Co3Ni4 [C2/m] by PBEsol+DMFT → max. long-lived d moment (PM state) 1.182 μ_B, maximum instantaneous local moment of a d shell 1.723 μ_B, quasiparticle mass enhancement 2.758
Ti2TaNbCo2Al10 [I4/mmm] by MACE-MPA-0 (machine-learned potential) → volume 15.2 Å^3/atom
WMoSi3C5 [R3m] by MACE-MPA-0 (machine-learned potential) → c44 76.00 GPa, polycrystalline Poisson's ratio ν (Hill average) 0.274, longitudinal wave velocity of the polycrystalline aggregate 6.940 km/s, polycrystalline transverse sound velocity 3.870 km/s, elastic-constant Debye temperature T_D 570.0 K
YbH₄As₂ [I4₁/amd, tetragonal] by r2SCAN meta-GGA → volume 17.4 Å^3/atom
Co2PtPd [P4/mmm], -0.5% uniaxial strain along [001] by DFT (PBEsol) (remark: doubtful) → magneto-crystalline anisotropy energy per atom (positive values indicate an easy axis) 0.313 meV per atom, volumetric magnetocrystalline anisotropy K_mc (positive for easy axis, negative for easy plane) 3.923 MJ/m³
WAl₈ intermetallic [I4/mmm, tetragonal], +1% isotropic strain within the (001) plane by HSE06 hybrid DFT → volume 16.0 Å^3/atom
AlVNb2O8 [Cm], spins alternating (110) planes by HSE06 hybrid DFT → max. atomic spin moment m_s 1.819 μ_B
Cu₂SiSe₃ [Cc, monoclinic] by PET-OMat-S+D3(BJ) (machine-learned potential) → volume 20.4 Å^3/atom
Ni7Zn3 [C2/m], no spin by r2SCAN meta-GGA → average DOS within approximately ±0.4 eV of the Fermi level 1.070 states/eV per atom, energy with respect to the ferromagnetically initialized state 25.38 meV per Ni atom
ScGaInYN₄ [Pm, monoclinic] by r2SCAN meta-GGA → volume 14.8 Å^3/atom
AgRh₂CoAl₄ intermetallic [R3̄m, rhombohedral] by r2SCAN meta-GGA → average DOS within approximately ±0.2 eV of the Fermi level 0.503 states/eV per atom
RhAg₃Cu₄ intermetallic [P2/m, monoclinic] by HSE06 hybrid DFT (remark: doubtful: it includes the strain energy of another functional's geometry) → formation energy from the elements 0.16 eV/atom